When ordered LaHf0.5Zr0.5NO2 (C2, #5) is calculated with HSE06, the theoretical smallest direct gap is 3.817 eV. We ran HSE06 on K2Ba2BiSb (P-4m2) (-2.25% biaxial strain in the (100) plane) and found that its theoretical smallest direct gap is 1.491 eV. When Cu2ZnBr4 (I-42m) is calculated with DD-PBE0, the theoretical smallest direct gap is 3.466 eV. We ran mTASK on HgLi2Br4 (I-42m, #121) (at 1 GPa) and found that its theoretical smallest direct gap is 3.749 eV.